{"formula": "SrTeS3", "sg": "P21/m, no. 11", "xc": "r²SCAN+rVV10", "effective mass of holes at an angle of 11° to [10−1] [m_e]": 0.51, "effective mass of holes at an angle of 15° to [101] [m_e]": 0.76, "hole eff. mass (b direction) [m_e]": 1.4}
{"formula": "Na2Cu(C5O5)2·6H2O", "sg": "P-1, no. 2", "xc": "r²SCAN+rVV10", "hole mass m_h at 7° off the b-axis [m_e]": 3.1, "hole effective mass m_h* at 28° from the (100) normal [m_e]": 4.3, "effective mass of holes at an angle of 7° to [10−1] [m_e]": 14}
{"formula": "MnEuSbF", "sg": "P4/nmm, no. 129", "xc": "DFT (r2SCAN)", "valence-band hole effective mass within the ab plane [m_e]": 46}
{"formula": "LaPb2RbBr8", "sg": "P2/m, no. 10", "xc": "r²SCAN+rVV10", "valence-band hole effective mass at an angle of 3° to c [m_e]": 1.2, "hole effective mass m_h* at 3° from the (100) normal [m_e]": 2.5, "hole eff. mass (b direction) [m_e]": 6.5}
{"formula": "C12H22Br2MgN10O6", "sg": "P-1, no. 2", "xc": "r²SCAN+rVV10", "hole effective mass m_h* at 15° from the (100) normal [m_e]": 4.1, "effective mass of holes at an angle of 16° to [011] [m_e]": 22}
{"formula": "PdSe", "sg": "P42/mbc, no. 135", "xc": "DFT (r2SCAN)", "valence-band hole effective mass within the ab plane [m_e]": 1.6, "hole mass parallel to the c-axis [m_e]": 1.7}
{"formula": "C20H14ClNO4", "sg": "P-1, no. 2", "xc": "r²SCAN+rVV10", "hole eff. mass (b direction) [m_e]": 5.1, "hole effective mass m_h* at 4° from the (100) normal [m_e]": 36}
{"formula": "KMgIrCl6", "sg": "P-31c", "xc": "r²SCAN+rVV10", "valence-band hole effective mass within the ab plane [m_e]": 6.5, "hole mass parallel to the c-axis [m_e]": 14}
{"formula": "HgPuO8Te2", "sg": "C2/m, no. 12", "xc": "r²SCAN+rVV10", "hole eff. mass (b direction) [m_e]": 8.0, "m_h* normal to the bc plane [m_e]": 32, "hole mass parallel to the c-axis [m_e]": 38}
{"formula": "FeNiRbF6", "sg": "P312, no. 149", "xc": "r²SCAN+U", "valence-band hole effective mass within the ab plane [m_e]": 33}
{"formula": "V2YTlO8", "sg": "I-4m2, no. 119", "xc": "DFT (r2SCAN)", "valence-band hole effective mass within the ab plane [m_e]": 3.7, "hole mass parallel to the c-axis [m_e]": 6.2}
{"formula": "ZrMnF6", "sg": "C2/m, no. 12", "xc": "r²SCAN+U+rVV10", "m*_h (∥ [10−1]) [m_e]": 0.91, "m*_h (∥ [101]) [m_e]": 3.8}
{"formula": "ZnSr2Br6", "sg": "P21/c, no. 14", "xc": "r²SCAN+rVV10", "hole effective mass at 3 degrees from the direction perpendicular to the ab plane [m_e]": 1.8, "m_h at 3° to [100] [m_e]": 6.0, "hole eff. mass (b direction) [m_e]": 8.2}
{"formula": "C14H12CdN6O2S2", "sg": "P21/c", "xc": "r²SCAN+rVV10", "hole mass parallel to the c-axis [m_e]": 4.0, "hole eff. mass (b direction) [m_e]": 25}
{"formula": "CdTlSeCl", "sg": "P3m1, no. 156", "xc": "r²SCAN+rVV10", "valence-band hole effective mass within the ab plane [m_e]": 1.5, "hole mass parallel to the c-axis [m_e]": 0.49}
{"formula": "Sn2Mg2As3P", "sg": "C2, no. 5", "xc": "r²SCAN+rVV10", "m_h at 14° to [100] [m_e]": 0.27, "hole eff. mass (b direction) [m_e]": 0.63, "hole effective mass at 14 degrees from the direction perpendicular to the ab plane [m_e]": 1.3}
{"formula": "NaPr2(SO4)2F3", "sg": "C2/c", "xc": "DFT (r2SCAN)", "hole eff. mass (b direction) [m_e]": 4.8, "hole mass parallel to the c-axis [m_e]": 13}
{"formula": "Rb2Ge2Se5", "sg": "C2/c, no. 15", "xc": "r²SCAN+rVV10", "hole effective mass m_h* at 8° from the (100) normal [m_e]": 1.6, "hole eff. mass (b direction) [m_e]": 1.8, "valence-band hole effective mass at an angle of 8° to c [m_e]": 4.7}
{"formula": "Pr6MoO12", "sg": "R-3", "xc": "DFT (r2SCAN)", "valence-band hole effective mass within the ab plane [m_e]": 2.9, "hole mass parallel to the c-axis [m_e]": 9.9}
{"formula": "K2Rb3CsF6", "sg": "C2/m, no. 12", "xc": "DFT (r2SCAN)", "m*_h (∥ [10−1]) [m_e]": 1.6, "m*_h (∥ [101]) [m_e]": 47}
{"formula": "C2H8Cl2N4O2Zn", "sg": "P-1, no. 2", "xc": "r²SCAN+rVV10", "valence-band hole effective mass at an angle of 16° to c [m_e]": 3.8, "effective mass of holes at an angle of 20° to [110] [m_e]": 11, "hole effective mass at 25° from the normal to the ac plane [m_e]": 24}
{"formula": "C12H13ClN2O", "sg": "Pmn21, no. 31", "xc": "r²SCAN+rVV10", "hole effective mass along the a axis [m_e]": 1.2}
{"formula": "PbK2I2F2", "sg": "I4/mmm, no. 139", "xc": "r²SCAN+rVV10", "valence-band hole effective mass within the ab plane [m_e]": 0.86}
{"formula": "GaCsH2", "sg": "Pnma, no. 62", "xc": "DFT (r2SCAN)", "hole eff. mass (b direction) [m_e]": 0.095, "hole mass parallel to the c-axis [m_e]": 2.8, "hole effective mass along the a axis [m_e]": 3.6}